Calculated properties

Within DFT (PBEsol), a (100)-oriented InSbSe<sub>3</sub> surface [Pnma] (10.1 Å thick) is found to have an average nearest-neighbor distance of 2.657 Å, a height difference between the highest and lowest nuclei in the film of 11.77 Å and a shortest interatomic distance d<sub>min</sub> of 2.565 Å.